Simulation summary

Si dangling bond (backed by two Si and one O) with added H near the interface of HfO2/SiO2 on Si(001), 0.5 Å from the bottom SiO2/Si(001) interface (interface 4), on the Si side / r2SCAN (remark: one site in one model; a lower structure may be missing; the same calculation in HSE06 missed its lab check) / binding energy (positive = bound) relative to interstitial H located 6.5 Å into the Si, with the Fermi level at the Si valence band maximum: 2.34 eV / BE vs. interstitial H at depth 6.5 Å in Si (EF at Si midgap, positive = bound): 2.72 eV / energy released on capture of an interstitial H atom from 6.5 Å inside the Si (EC − EF = 0 in Si): 2.71 eV